compound & case & functional & remark & distance between the attacked Ge and the leaving Se [angstrom] & distance between the attacked Ge and the attacking H of the molecule [angstrom] & distance d(H–H) between the molecule's attacking atom and the atom being transferred [angstrom] & interatomic distance between the departing Se and the migrating H [angstrom] \\
\hline
amorphous GeSe2 & reaction Ge-Se + H2 → Ge-H + H-Se of one molecule with one Ge-Se bond, at one 2.37 Å bond picked as typical, with the attacked Ge bonded to 4 Se, and the leaving Se to 2 Ge at an angle of 98° to the bond, in the product & r2SCAN+rVV10 & a learned potential made the glass & 3.59 & 1.53 & 3.71 & 1.48 \\